La3Pt2Zn2Si4 (Immm) was studied in DFT-r2SCAN, where its partial DOS of La 5d states at EF per eV and La atom equals 0.59, its partial DOS of La 4f states at EF per eV and La atom equals 0.071, its partial DOS of Pt 5d states at EF per eV and Pt atom equals 0.21, its partial DOS of Zn 3d states at EF per eV and Zn atom equals 0.007 and its partial DOS of Si 3p states at EF per eV and Si atom equals 0.30.
Ba4Zn3 (I4/mmm) was studied in r2SCAN+rVV10, where its partial DOS of Ba 5d states at EF per eV and Ba atom equals 0.82 and its partial DOS of Zn 3d states at EF per eV and Zn atom equals 0.005.